Calculated properties

- Ta2CSeS [#186]: r2SCAN+rVV10 bulk modulus K 81 GPa